With r2SCAN, we obtain for SrPtIn4 (Cmcm) a rigidity modulus of 30 GPa and an elastic modulus of 78 GPa.
Calculations on AuSe₃Th₄ (I4/mmm) with r2SCAN+rVV10 yield a rigidity modulus of 42 GPa and an elastic modulus of 111 GPa.
Calculations on Ca₂Ga₄O₁₈Si₅ (Cccm) with r2SCAN yield a rigidity modulus of 43 GPa and an elastic modulus of 115 GPa.
Calculations on Ba₂O₅Sc₂ (Pbam) with r2SCAN yield a rigidity modulus of 54 GPa and an elastic modulus of 138 GPa.
With r2SCAN+rVV10, we obtain for ordered Mg₀.₂Cd₀.₈S (I-4) a rigidity modulus of 17 GPa and an elastic modulus of 46 GPa.
With r2SCAN+U, we obtain for GdTiSbO6 (P312) a rigidity modulus of 71 GPa and an elastic modulus of 185 GPa.
Calculations on AsS₂Te (P1) with r2SCAN+rVV10 yield a rigidity modulus of 5 GPa and an elastic modulus of 13 GPa.
With r2SCAN+U, we obtain for MnO₅Ra₂Ti (Ima2) a rigidity modulus of 47 GPa and an elastic modulus of 118 GPa.
Calculations on CdMn₂O₄ (I4₁/amd) with r2SCAN yield a rigidity modulus of 37 GPa and an elastic modulus of 101 GPa.
With r2SCAN, we obtain for CuO₂Zr₄ (Cmcm) a rigidity modulus of 82 GPa and an elastic modulus of 211 GPa.
With r2SCAN+rVV10, we obtain for Y2Rh3In5 (Cmc21) a rigidity modulus of 28 GPa and an elastic modulus of 78 GPa.
Calculations on CoN₃Nd₂ (Immm) with r2SCAN yield a rigidity modulus of 103 GPa and an elastic modulus of 257 GPa.
With r2SCAN, we obtain for Mg₃MoO₆ (R-3) a rigidity modulus of 72 GPa and an elastic modulus of 185 GPa.
Calculations on TaNb2B6 (P6/mmm) with r2SCAN+rVV10 yield a rigidity modulus of 217 GPa and an elastic modulus of 526 GPa.
With r2SCAN, we obtain for N₂TiW (P4/mmm) a rigidity modulus of 129 GPa and an elastic modulus of 343 GPa.
With r2SCAN+rVV10, we obtain for AlInO₃ (P6₃/mmc) a rigidity modulus of 99 GPa and an elastic modulus of 257 GPa.